amorphous In-Ga oxide (In:Ga = 2:1), O atom (bonded to 3 In; to 3 In and 1 Ga without the defect; 3.95 Å from the defect) at an O vacancy (charge 0; the missing O was bonded to 3 In and 1 Ga; nearest metals In at 1.7 Å, In at 2.0 Å, Ga at 2.2 Å, In at 2.7 Å and Ga at 3.3 Å); r²SCAN (remark: such values missed their lab check; a learned potential made the glass; includes a lasting rearrangement of the glass); ¹⁷O quadrupole coupling C_Q (eQV_zz/h) -1.53 MHz; EFG asymmetry parameter η 0.37
glassy In2O3, O atom (bonded to 4 In; 3.46 Å from the defect) at interstitial H (charge +1; as a hydroxyl; nearest metals In at 2.6 Å, In at 2.6 Å, In at 2.7 Å, In at 3.1 Å and In at 3.3 Å); LAK on r²SCAN geometries (remark: such values missed their lab check; a learned potential made the glass; the sign means little, as η is near 1); ¹⁷O quadrupole coupling C_Q (eQV_zz/h) 1.74 MHz
amorphous In-Ga oxide (In:Ga = 1:5), O atom (bonded to 3 Ga; 3.61 Å from the defect) at an O vacancy holding one H (charge -1; as H on metal; the missing O was bonded to 3 Ga; nearest metals Ga at 1.9 Å, Ga at 2.0 Å, Ga at 2.6 Å, Ga at 3.2 Å and Ga at 3.4 Å); LAK on r²SCAN geometries (remark: such values missed their lab check; a learned potential made the glass; metals trap two of the electrons, and in HSE06 such forms are almost never as stable as charge +1); ¹⁷O quadrupole coupling C_Q (eQV_zz/h) 4.11 MHz
amorphous InGaZnO4 quenched at 270 K/ps, O atom (bonded to 1 In and 2 Ga; 3.48 Å from the defect) at interstitial H (charge +1; as a hydroxyl; nearest metals In at 2.7 Å, Zn at 2.8 Å, In at 2.8 Å, In at 3.1 Å and In at 3.1 Å); HSE06 on r²SCAN geometries (remark: such values missed their lab check; a learned potential made the glass; includes a lasting rearrangement of the glass); ¹⁷O quadrupole coupling C_Q (eQV_zz/h) 6.85 MHz
glassy Ga2O3, O atom (bonded to 3 Ga at 1.88 to 2.11 Å), pristine, quenched model 3; LAK on r²SCAN geometries (remark: such values missed their lab check; a learned potential made the glass); ¹⁷O quadrupole coupling C_Q (eQV_zz/h) 2.91 MHz
amorphous InGaZnO_x (In/Ga/Zn molar ratio 5/1/6), O atom (bonded to 1 In, 1 Ga and 1 Zn; 2.95 Å from the defect) at an O vacancy (charge 0; the missing O was bonded to 2 In and 2 Zn; nearest metals In at 1.4 Å, Zn at 2.2 Å, Zn at 2.6 Å, Zn at 2.6 Å and In at 2.7 Å); r²SCAN (remark: such values missed their lab check; a learned potential made the glass); ¹⁷O quadrupole coupling C_Q (eQV_zz/h) 4.95 MHz; EFG asymmetry parameter η 0.75
amorphous InGaZnO_x (In/Ga/Zn molar ratio 2/3/1), O atom (bonded to 1 In and 2 Ga at 1.84 to 2.16 Å), pristine, quenched model 2; r²SCAN (remark: such values missed their lab check; a learned potential made the glass); ¹⁷O quadrupole coupling C_Q (eQV_zz/h) 6.34 MHz; EFG asymmetry parameter η 0.46
amorphous InGaZnO_x (In/Ga/Zn molar ratio 4/2/3), O atom (bonded to 2 In and 1 Ga; 2.77 Å from the defect) at an O vacancy (charge +2; the missing O was bonded to 3 In; nearest metals In at 2.3 Å, In at 2.4 Å, In at 2.7 Å, Ga at 3.0 Å and Zn at 3.1 Å); LAK on r²SCAN geometries (remark: such values missed their lab check; a learned potential made the glass; includes a lasting rearrangement of the glass); ¹⁷O quadrupole coupling C_Q (eQV_zz/h) 4.20 MHz